* NiAl (space group Pm-3m), Sb on Ni's site: GGA-PBEsol (remark: not checked against measurements; may not be converged with the cell's size) formation energy relative to that of Sb's most stable site (extreme Ni-rich limit, where a native defect costs no energy) 3.08 eV, formation energy relative to that of Sb's most stable site (extreme Al-rich limit, where a native defect costs no energy) 1.09 eV, formation energy relative to that of Sb's most stable site (chemical potentials midway between their two extremes) 2.08 eV
* Al3Sc (space group Pm-3m), antimony-on-aluminum substitution: GGA-PBEsol (remark: not checked against measurements) formation energy relative to that of Sb's most stable site (extreme Al-rich limit, where a native defect costs no energy) 0.00 eV, formation energy relative to that of Sb's most stable site (extreme Sc-rich limit, where a native defect costs no energy) 0.00 eV, formation energy relative to that of Sb's most stable site (chemical potentials midway between their two extremes) 0.00 eV
* CoSi2 (space group Fm-3m), antimony-on-cobalt substitution: RPBE (remark: not checked against measurements) formation energy relative to that of Sb's most stable site (extreme Co-rich limit, where a native defect costs no energy) 1.74 eV, formation energy relative to that of Sb's most stable site (extreme Si-rich limit, where a native defect costs no energy) 0.38 eV, formation energy relative to that of Sb's most stable site (chemical potentials midway between their two extremes) 1.06 eV
* CoSi (space group P213), Sb on Si's site: GGA-PBEsol (remark: not checked against measurements) formation energy relative to that of Sb's most stable site (extreme Co-rich limit, where a native defect costs no energy) 0.00 eV, formation energy relative to that of Sb's most stable site (extreme Si-rich limit, where a native defect costs no energy) 0.00 eV, formation energy relative to that of Sb's most stable site (chemical potentials midway between their two extremes) 0.00 eV